* (101)-oriented alpha-cristobalite SiO2 with 4.9 Q3 Si-OH surface sites per nm², band of the symmetric C-H stretch of CH3 bonded to Ga (2 modes per cell) at the reacting site after the step O-H* + GaMe3 → O-GaMe2* + CH4, supercell cross-section 1.6 nm²: rev-vdW-DF2 (remark: such values missed their lab check in r2SCAN+rVV10; the product may have lower forms) intensity-weighted mean harmonic frequency 2949 1/cm
* otherwise H-covered Si(001)-2×1, band of the antisymmetric C-H stretch of CH3 bonded to Ge (2 modes per cell) at the reacting site after the step SiH3CH3(g) → SiH3* + CH3* (at the two atoms of one dimer (bare Ge and bare Ge)), 2.4 nm² cell: rev-vdW-DF2 (remark: the product may have lower forms) intensity-weighted mean harmonic frequency 3034 1/cm
* β-phase Si3N4 (0001) surface with areal densities of 6.0 NH2/nm² and 6.0 NH/nm², band of the rock of NH2 bonded to Si (4 modes per cell) at the reacting site before the step N-H* + SiMe3(NMe2) → N-SiMe2(NMe2)* + CH4, supercell cross-section 1.5 nm²: rev-vdW-DF2 (remark: such values missed their lab check in r2SCAN+rVV10) intensity-weighted mean harmonic frequency 860 1/cm